When N_{O} (site 3 of 3) in triclinic Ba2LaRuO6 [P-1] (1 out of 24) is calculated with r2SCAN+D3(BJ)-ATM (remark: not the ground state), the net spin moment of the cell is 9 μB and the largest spin moment on one atom is 1.801 μB.
When Y_{i}⁰ in rhombohedral YHBrI [R3m] (28-site supercell) is calculated with rev-vdW-DF2, the net spin moment of the cell is 1 μB and the largest spin moment on one atom is 0.329 μB.
When Ga_{Zn} in cubic BeZn3Se4 [P-43m] (1 out of 12) is calculated with r2SCAN+rVV10, the net spin moment of the cell is 0.926 μB and the largest spin moment on one atom is 0.246 μB.
When I_{Te}⁰ in monoclinic K2TeBr4I2 [C2/m] (36-site supercell) is calculated with r2SCAN meta-GGA, the net spin moment of the cell is 1 μB and the largest spin moment on one atom is 0.317 μB.
When P_{O} (site 2 of 8) in monoclinic Hf3ZrO8 [Pm] (1 out of 16) is calculated with BEEF-vdW, the net spin moment of the cell is 0.998 μB and the largest spin moment on one atom is 0.274 μB.
When Cl_{S} (site 3 of 6) in trigonal MgCd2Zn3S6 [P3m1] (1 out of 24) is calculated with HSE06 hybrid DFT (remark: doubtful), the net spin moment of the cell is 0.500 μB and the largest spin moment on one atom is 0.021 μB.
We ran PBEsol+D3(BJ) on Sb_{Te} in hexagonal Na3TeH [P63/mmc] (1 out of 6) and found that its net spin moment of the cell is 1 μB and its largest spin moment on one atom is 0.540 μB.
When H_{i}⁰ in rhombohedral Na2LiIrCl6 [R3] (40-site supercell) is calculated with DFT-LDA, the net spin moment of the cell is 1 μB and the largest spin moment on one atom is 0.455 μB.
We ran r2SCAN+D3(BJ)-ATM on Ta_{Te} in hexagonal TeO3 [P6322] (1 out of 12) and found that its net spin moment of the cell is 1 μB and its largest spin moment on one atom is 0.091 μB.
When a neutral Li-on-Zn antisite in LiZn2GaO4 [I-42m] (32-atom cell) is calculated with MS0 (remark: doubtful: the moment doesn't fit the electron count, so bands are partly filled on this k-mesh), the net spin moment of the cell is 0.542 μB and the largest spin moment on one atom is 0.075 μB.
When Si substituting for Al in Rb2LiAlF6 [P-3m1] (1 in 6) is calculated with r2SCAN+D3(BJ) (remark: doubtful), the net spin moment of the cell is 0.155 μB and the largest spin moment on one atom is 0.004 μB.
We ran DFT (PBEsol) on Lu substituting for Th in ThFeH6 [R-3m] (1 in 4) and found that its net spin moment of the cell is 0.999 μB and its largest spin moment on one atom is 0.369 μB.
When Ir_{Ta} in rhombohedral double perovskite Ba2BiTaO6 (1 out of 4) is calculated with GAM, the net spin moment of the cell is 1.999 μB and the largest spin moment on one atom is 1.153 μB.
When V_{Hf}⁰ in rhombohedral HfSeH2 [R3m] (32-site supercell) is calculated with BLYP (remark: doubtful), the net spin moment of the cell is 0.441 μB and the largest spin moment on one atom is 0.103 μB.
When In_{Ge} in cubic Sr2ZrGeO6 [Fm-3m] (1 out of 4) is calculated with DFT (PBEsol) (remark: doubtful: the moment doesn't fit the electron count, so bands are partly filled on this k-mesh), the net spin moment of the cell is 0.778 μB and the largest spin moment on one atom is 0.092 μB.
When N_{C}⁰ in orthorhombic NaHCN2 [Pbcm] (40-site supercell) is calculated with r2SCAN+rVV10, the net spin moment of the cell is 1 μB and the largest spin moment on one atom is 0.262 μB.